Formula	Symmetry	Theory	Result	experiment
LuO₄Ta	I4₁/amd	r²SCAN	theoretical density 8.21 g/cm^3; E_compound − E_competing phases 159 meV per atom	LuO4Ta (phase not stated): density = 9.75 g/cm³
Ba₂Cs₂O₉U₂	P3̄m1	r²SCAN	theoretical density 6.88 g/cm^3; E_compound − E_competing phases 42 meV per atom; E_coh per atom 5.88 eV/atom	-
Na2LiTlF6	R-3	r²SCAN	theoretical density 4.78 g/cm^3; E_coh per atom 3.73 eV/atom	-
FeIr₃Y₂	P6₃/mmc	r²SCAN	theoretical density 12.78 g/cm^3; E_compound − E_competing phases 28 meV per atom; E_coh per atom 6.46 eV/atom; D(EF) 0.60 per eV per atom	-
AlBBe₄N₂	R3̄m	GGA-PBE	theoretical density 2.79 g/cm^3; E_coh per atom 4.81 eV/atom; D(EF) 0.05 per eV per atom	-
NiO₃V	P1̄	r2SCAN+U	theoretical density 5.32 g/cm^3	-
Cu₆S₈SnW	P4̄m2	r²SCAN	theoretical density 5.21 g/cm^3; E_compound − E_competing phases 51 meV per atom; E_coh per atom 4.08 eV/atom	Cu6S8SnW (kiddcreekite, F-43m): density = 4.88 g/cm³ (calculated from X-ray cell)
EuNO₂Ta	Pmma	r²SCAN	theoretical density 9.63 g/cm^3; E_compound − E_competing phases 21 meV per atom; E_coh per atom 6.78 eV/atom; D(EF) 0.32 per eV per atom	-
Na2AuH3	I-4m2	r²SCAN	theoretical density 4.81 g/cm^3; E_coh per atom 2.32 eV/atom	-
KMnO₄	I4₁/a	r²SCAN	theoretical density 2.77 g/cm^3; E_compound − E_competing phases -13 meV per atom; E_coh per atom 4.13 eV/atom	KMnO4 (Pnma): density = 2.7 g/cm³ (given as specific gravity), cohesive energy = 2203.8 kJ/mol, or 3.8068 eV per atom (298 K)
Li₂O₁₃V₅	P1	r2SCAN+U	theoretical density 2.90 g/cm^3; E_compound − E_competing phases 73 meV per atom	-
Heusler ScCu2Ga	Fm-3m	r²SCAN	theoretical density 6.97 g/cm^3; E_compound − E_competing phases 21 meV per atom; E_coh per atom 4.06 eV/atom; D(EF) 0.32 per eV per atom	-
zircon (O₄SiZr)	-	GGA-PBE	theoretical density 4.53 g/cm^3; E_compound − E_competing phases -14 meV per atom; E_coh per atom 6.99 eV/atom	density = 4.56 g/cm³ (zircon, theoretical density)
CLu₂Pb	P6₃/mmc	r²SCAN	theoretical density 11.25 g/cm^3; E_coh per atom 5.46 eV/atom; D(EF) 0.39 per eV per atom	-
Cs3Al2F9	P-6m2	r²SCAN	theoretical density 2.05 g/cm^3; E_compound − E_competing phases 42 meV per atom; E_coh per atom 4.75 eV/atom	-
FeI₂	Pnnm	r2SCAN+U	theoretical density 5.31 g/cm^3; E_compound − E_competing phases 69 meV per atom	FeI2 (hexagonal, P-3m1): density = 5315 kg/m³, or 5.315 g/cm³ (298 K)
Be₂MnP₂	P4₂/nmc	r2SCAN+rVV10	theoretical density 2.97 g/cm^3; E_compound − E_competing phases 34 meV per atom; E_coh per atom 4.05 eV/atom	-
F₂GdH₂N	P2₁/m	r2SCAN+rVV10	theoretical density 5.89 g/cm^3; E_compound − E_competing phases 9 meV per atom; E_coh per atom 4.93 eV/atom	-
La₂MnO₆Tc	P2₁/c	r2SCAN+U	theoretical density 6.72 g/cm^3; E_compound − E_competing phases -43 meV per atom	-
ClOF3	Cm	r²SCAN	theoretical density 2.39 g/cm^3; E_compound − E_competing phases 29 meV per atom; E_coh per atom 1.87 eV/atom	-
BiCsHg	Cmcm	GGA-PBE	theoretical density 5.96 g/cm^3; E_compound − E_competing phases 27 meV per atom; E_coh per atom 1.42 eV/atom	-
S₄SnSr₂	Ama2	GGA-PBE	theoretical density 3.60 g/cm^3; E_compound − E_competing phases 28 meV per atom; E_coh per atom 4.07 eV/atom	S4SnSr2 (orthorhombic): density = 3.66 g/cm³ (alternative orthorhombic cell, X-ray density)
1T-Li₂MnO₂	-	r2SCAN+rVV10	theoretical density 3.72 g/cm^3; E_compound − E_competing phases 39 meV per atom; E_coh per atom 4.44 eV/atom	-
Ga₂Hf₂Sn	Fdd2	r²SCAN	theoretical density 10.85 g/cm^3; E_compound − E_competing phases 113 meV per atom; E_coh per atom 4.71 eV/atom; D(EF) 0.22 per eV per atom	-